Computed values

Within DFT-r2SCAN, Ti at the Σ5 (001) twist grain boundary in fcc Ir (substituting for Ir, 2.71 solute atoms per nm²) is found to have a minimum Ti-Ir distance of 2.62 Å, a titanium solute charge by Bader partitioning of 1.62 e and a segregation-induced normal expansion of the grain boundary, relative to the undecorated boundary of -0.01 Å.